crystal, system, theory, remark, result
HCHO* dissociation to CH2* + O* on PF3/Mo(110) with 3.6 PF3 species/nm², surface cell area 1.12 nm², harmonic transition-state theory on optB88-vdW//rev-vdW-DF2, the same calculation in rev-vdW-DF2 missed its lab check on clean surfaces' barriers, "log10 of the forward rate constant in s⁻¹ at 200 °C 9.3; log10 of the forward rate constant in s⁻¹ at 300 °C 10.0; log10 of the forward rate constant in s⁻¹ at 400 °C 10.5; common logarithm of the rate constant of the back reaction in s⁻¹ per site, at 300 °C and unit coverages -4.9"
"MoO2Br2* → MoO2Br* + Br* on I-precovered, Si-terminated tetragonal MoSi2(112) (5.6 I/nm²)", surface cell area 1.24 nm², harmonic transition-state theory on rev-vdW-DF2, "this method missed its lab check on clean surfaces' barriers; the surface itself rearranges; the layer rearranges into a higher form than its reference, and a lower one may exist; the search may have missed a lower arrangement of the layer; may be too fast, as any rise to the separated fragments isn't counted", "log10 of the forward rate constant in s⁻¹ at 200 °C -0.3; log10 of the forward rate constant in s⁻¹ at 300 °C 2.0; log10 of the forward rate constant in s⁻¹ at 400 °C 3.6; log10 γ (reaction probability per gas-phase collision with the surface, no blocking by the layer, 300 °C) 0.0"
reaction Ru(EtCp)2* → Ru(EtCp)* + (EtCp)* on Ru(10-15), -, harmonic transition-state theory on optB88-vdW//rev-vdW-DF2, "the same calculation in rev-vdW-DF2 missed its lab check on barriers; an adsorbate's ring lies on the surface, and has nearly left its metal", "log10 of the forward rate constant in s⁻¹ at 200 °C 12.5; log10 of the forward rate constant in s⁻¹ at 300 °C 12.5; log10 of the forward rate constant in s⁻¹ at 400 °C 12.5; common logarithm of the rate constant of the back reaction in s⁻¹ per site, at 300 °C and unit coverages -7.3"
the reaction CHCCHCC* → CCCHCC* + H* on Al/Ru-terminated RuAl(110), -, harmonic transition-state theory on optB88-vdW//rev-vdW-DF2, the same calculation in rev-vdW-DF2 missed its lab check on barriers, "log10 of the forward rate constant in s⁻¹ at 200 °C 4.3; log10 of the forward rate constant in s⁻¹ at 300 °C 5.9; log10 of the forward rate constant in s⁻¹ at 400 °C 7.0; common logarithm of the rate constant of the back reaction in s⁻¹ per site, at 300 °C and unit coverages 7.6"